When the band of the Al-O stretch of OH bonded to two Al (mixed with the motion of the slab's own bonds; one mode per cell) at the reacting site before the step O-HfCl3* + H2O → O-HfCl2(OH)* + HCl (earlier: HfCl4 binds at O-H and loses Cl as HCl) on hydroxyl-terminated α-Al₂O₃(0001) (15.3 μ-OH/nm²) (1.4 nm² supercell) is calculated with rev-vdW-DF2 (remark: not checked against measurements; less sure, as it couples to atoms that were held), the IR intensity per cell with the field normal to the surface is 4.9 km/mol.

We ran PBE0-D3(BJ) on the gas-phase reaction AlClF2 → AlF2 + Cl (remark: not checked against measurements) and found that its reaction enthalpy at 298 K is 471.9 kJ/mol and its reaction entropy at 298 K and 1 bar is 132 J/(mol K).

When H₂ adsorbed on Mo(110) with an F precoverage of 10.7 nm⁻² (1.12 nm² surface supercell) is calculated with rev-vdW-DF2 (remark: this method missed its lab check on clean surfaces; an adsorbed state may be short-lived; the layer has a lower arrangement that the search missed), the surface binding energy of the adsorbate, Eb (negative if bound) is -0.30 eV.

When Ge–Si bond cleavage in Ge(SiH₃)(OH)₂-SiH₃ (a cluster model of SiGe) by HF₂⁻ in aqueous solution (1 further explicit water, etchant at 1 mol/L, associative path) is calculated with DLPNO-CCSD(T)/CBS//B3LYP-D4 plus ωB97M-V/SMD solvation (remark: this method missed its lab check; with so few waters the separated reactants lie too high, so the etchant seems too reactive), the complexation free energy at 25 °C (reactant complex minus separated reactants) is 16.6 kJ/mol, the ΔG‡(TS1) vs. separated reactants (Ge–F formation, 25 °C) is 57.0 kJ/mol, the relative Gibbs energy of intermediate 1 (adduct, 25 °C, separated reactants = 0) is 46.2 kJ/mol, the ΔG of the second intermediate vs. separated reactants (bond broken, new group bound to the center, 25 °C) is 127.8 kJ/mol, the ΔG(separated reactants → TS3) at 25 °C with 3 H transfers in TS3 is 136.9 kJ/mol and the Gibbs free energy of the product complex relative to the separated reactants at 25 °C is -20.1 kJ/mol.

When the mean spectrum of 8 random O atoms in InGaZnO₄ in the amorphous phase (non-defective cell, melt-quench realization 5, spectrum broadened by 1 eV, photon energies calibrated using the experimental ZnO peak) is calculated with LAK with a full core hole on r2SCAN geometries (remark: not checked against measurements; a learned potential made the glass), the O K-edge absorption intensity at the top of peak 1 of 2 (as a cross section) is 0.96 Mb and the O K-edge XAS peak cross-section (peak 2 of 2) is 0.80 Mb.

We ran DFT (r2SCAN) on an In atom (bonded to 5 O; to 6 O without the defect; 2.20 Å from the defect) at an O vacancy (charge 0; the missing O was bonded to 2 In, 1 Ga and 1 Zn; nearest metals Ga at 1.7 Å, In at 2.0 Å, In at 2.2 Å, Zn at 2.2 Å and Zn at 3.1 Å) in In-Ga-Zn oxide (amorphous, 2:1:1 metal atomic ratio) (remark: not checked against measurements; a learned potential made the glass; it may ionize in a larger cell; with the core hole its sign may differ) and found that its In 1s binding energy shift in the initial-state approximation, relative to the In mean in the pristine film is 0.71 eV and its ΔEB(In 1s, initial state) with respect to the same site in the defect-free cell is 0.43 eV.

We ran HSE06 + Boltzmann transport with a constant mean free path on InNi₂Sc₂ (#127) (after r2SCAN structural relaxation) (remark: the same calculation in r2SCAN missed its lab check; so anisotropic that a polycrystal's value can lie far from the mean) and found that its single-band carrier concentration at 295 K from the absolute value of the mean RH is 0.481 ×10²² cm⁻³ and its 295 K Hall mobility per nm of MFP is 6.04 cm² V⁻¹ s⁻¹.

We ran LAK on r2SCAN geometries on a Zn atom (neighbours O at 1.93, 1.95, 1.96 and 2.02 Å; nearest metal Ga at 2.93 Å; 2.79 Å from the defect) at an O vacancy (charge +1; the missing O was bonded to 1 Ga and 2 Zn; nearest metals Ga at 1.8 Å, Zn at 2.0 Å, Zn at 2.7 Å, Zn at 2.8 Å and Zn at 2.8 Å) in amorphous Ga-Zn oxide (Ga:Zn = 1:5) (remark: a learned potential made the glass; this form is never the stable one in HSE06) and found that its Ns↑ − Ns↓ in the atom's PAW sphere is -0.003 electrons, its p-orbital spin population in the atom's PAW sphere is -0.003 electrons and its l = 2 spin population in the atom's PAW augmentation sphere is 0.002 electrons.

When the gas-phase dissociation Y(iPr-fmd)2⁻ → Y(iPr-fmd) + iPr-fmd⁻ (iPr-fmd: N,N'-diisopropylformamidinato) is calculated with ωB97M-V//ωB97X-D3(BJ) (remark: not checked against measurements; a ground state's spin is unsure; more diffuse functions might bind the anion more; the ion is at best metastable), the dissociation energy (T = 0 K) is 2.57 eV.

When the reaction Si2* → 2 Si* on Ni/Si-terminated NiSi(111) is calculated with harmonic transition-state theory on RPBE//rev-vdW-DF2 (remark: the barrier may be far too high, as the path may not begin at the reactant's lowest pose), the log10 of the reverse rate constant in s⁻¹ at 300 °C, per site at unit coverages is 2.4.

When MoOF4 adsorbed on a full inhibitor layer of acetylacetone (enol) (bound by Hacac + NH2* → C5H7O2* + NH3; 3.4 per nm²) on a-Si₃N₄ with 4.3 NH₂/nm² and 4.3 NH/nm² (1.16 nm² periodic slab, gas held at 10 Pa) is calculated with transition-state theory on HSE06-D3(BJ)//r2SCAN+rVV10 (remark: not checked against measurements; one patch of a glass that a learned potential made; the slab has a lower form; with estimated vibrations), the lg θeq for molecular adsorption at 400 °C, with no reactions considered is -3.3.

When the aqueous cleavage of the Si-Si bond of SiH-Si across the dimer of a nine-atom cage cut from Si(100) and capped with H (a cluster model of silicon) by HF (3 more waters included explicitly, 1 mol dm⁻³ etchant, proceeds directly with no adduct) is calculated with ωB97M-V/SMD//B3LYP-D4 (remark: this method missed its lab check; rough, as its top isn't a saddle), the activation free energy at 25 °C (largest rise from the reactants or any earlier minimum) is 94.6 kJ/mol, the base-10 logarithm of the per-bond Eyring rate in s⁻¹ at 25 °C and an etchant concentration of 1 mol L⁻¹ is -3.8 and the log k2 (Eyring, per bond, k2 in M⁻¹ s⁻¹, 25 °C, infinite dilution) is -3.8.

When a surface Ru atom (bonded to H and 9 Ru; level with the adsorbate-free surface's top heavy atom; one of 4 alike) beside reacted SiH3 (split into SiH (on Ru) and 2 × H (on Ru)) on bare Ru(0001) (coverage 0.99 per nm²) is calculated with PBEsol ΔSCF on r2SCAN+rVV10 geometries (remark: its lab check passed, but had no case like this; other products may be lower), the Ru 3d5/2 BE (vs. EF, one-point calibration to experiment) is 279.67 eV and the EB(Ru 3d5/2) − EB(substrate Ru 3d5/2) is -0.32 eV.

We ran HISS on an O vacancy near the interface of amorphous ZrO2 on amorphous Al2O3 (1.1 Å into the amorphous Al2O3 from interface 2, at a site bonded to 2 Al + 1 Zr) (remark: one site in one model; a metastable level in HSE06; a lower structure may be missing; the same calculation in HSE06 missed its lab check) and found that its E(+2/+1) − EV, with EV of amorphous ZrO₂ is 4.83 eV.

We ran ωB97M-V without VV10//ωB97X-D3(BJ) on gaseous Ni(C2H4) (name: (ethylene)nickel) (remark: not checked against measurements) and found that its mean electronic polarisability at zero frequency is 8.53 Å3.

When an O atom (bonded to 3 Al at 1.77 to 1.90 Å; 1.6 Å into the amorphous Al2O3 from the interface) in a stack of Al₂O₃/As-terminated In₀.₅Ga₀.₅As(001) is calculated with HSE06 ΔSCF (remark: atoms' shifts narrowly missed their lab check; one small model of the interface; the alloy is an ordered stand-in), the O 1s CLS vs. mean BE inside a-Al₂O₃ is -0.54 eV.